Computed values

When monoclinic Ir$_2$PtCoSi$_4$ in Pm is calculated with MACE-MPA-0 (machine-learned potential), the shear modulus (Hill average) is 89.23 GPa, the Young's modulus (Hill average) is 232.8 GPa, the Poisson's ratio (Hill average) is 0.305, the longitudinal speed of sound in a polycrystal is 5.351 km/s, the transverse speed of sound in a polycrystal is 2.837 km/s and the elastic Debye temperature is 391.1 K. We ran PET-OMat-S (machine-learned potential) on cubic W$_3$SiC$_4$ in P-43m and found that its shear modulus (Hill average) is 44.68 GPa, its Young's modulus (Hill average) is 126.0 GPa, its elastic constant C11 is 282.8 GPa, its elastic constant C12 is 211.2 GPa and its elastic constant C44 is 51.81 GPa. We ran GGA-PBEsol on Pb2SSe in P4/mmm and found that its shear modulus (Hill average) is 31.52 GPa, its Young's modulus (Hill average) is 79.79 GPa, its energy relative to the C2/m structure is 6.75 meV/atom, its Poisson's ratio (Hill average) is 0.266, its longitudinal speed of sound in a polycrystal is 3.504 km/s and its transverse speed of sound in a polycrystal is 1.979 km/s. When orthorhombic NbTiV$_2$Si$_4$ in Pmmm is calculated with PET-MAD-S 1.6 (machine-learned potential), the shear modulus (Hill average) is 64.34 GPa and the Young's modulus (Hill average) is 168.2 GPa. We ran PBE+D3(BJ)-ATM on tetragonal Sc$_3$AlN$_4$ in P4/mmm and found that its shear modulus (Hill average) is 166.3 GPa, its Young's modulus (Hill average) is 395.8 GPa, its elastic constant C11 is 438.7 GPa, its elastic constant C12 is 73.82 GPa, its elastic constant C13 is 119.1 GPa and its elastic constant C33 is 413.3 GPa. When cubic AlRe$_3$ in Fm-3m is calculated with GGA-PBEsol, the shear modulus (Hill average) is 103.5 GPa, the Young's modulus (Hill average) is 280.5 GPa, the elastic constant C11 is 405.9 GPa, the elastic constant C12 is 278.7 GPa, the elastic constant C44 is 143.6 GPa and the Poisson's ratio (Hill average) is 0.354. We ran MACE-MPA-0 (machine-learned potential) on K2TaSbO6 in Fm-3m and found that its shear modulus (Hill average) is 111.0 GPa, its Young's modulus (Hill average) is 267.5 GPa, its elastic constant C11 is 328.9 GPa, its elastic constant C12 is 62.58 GPa, its elastic constant C44 is 98.24 GPa and its Poisson's ratio (Hill average) is 0.205. When trigonal Al$_5$GaSb$_6$ in P31m is calculated with PET-MAD-S 1.6 (machine-learned potential), the shear modulus (Hill average) is 27.78 GPa, the Young's modulus (Hill average) is 70.60 GPa, the elastic constant C11 is 93.13 GPa, the elastic constant C12 is 36.19 GPa, the elastic constant C13 is 24.01 GPa and the elastic constant C33 is 106.8 GPa. We ran MACE-MPA-0 (machine-learned potential) on monoclinic Zn$_5$MnSe$_2$Te$_4$ in Cm and found that its shear modulus (Hill average) is 20.34 GPa and its Young's modulus (Hill average) is 53.38 GPa. When tetragonal InGa$_2$P$_3$ in I-4m2 is calculated with GGA-PBEsol, the shear modulus (Hill average) is 44.13 GPa, the Young's modulus (Hill average) is 111.3 GPa, the elastic constant C11 is 144.2 GPa, the elastic constant C12 is 29.79 GPa and the elastic constant C13 is 57.52 GPa. We ran PET-OMat-S+D3(BJ) (machine-learned potential) on hexagonal AlBNAs in P-6m2 and found that its shear modulus (Hill average) is 37.85 GPa, its Young's modulus (Hill average) is 98.39 GPa, its elastic constant C11 is 394.6 GPa, its elastic constant C12 is 155.5 GPa, its elastic constant C13 is 11.76 GPa and its elastic constant C33 is 34.20 GPa. We ran PET-MAD-S 1.6 (machine-learned potential) on rhombohedral Mg$_2$Zn$_3$S$_4$Se in R3m and found that its shear modulus (Hill average) is 26.10 GPa, its Young's modulus (Hill average) is 69.01 GPa, its Poisson's ratio (Hill average) is 0.322, its longitudinal speed of sound in a polycrystal is 5.332 km/s, its transverse speed of sound in a polycrystal is 2.732 km/s and its elastic Debye temperature is 327.9 K.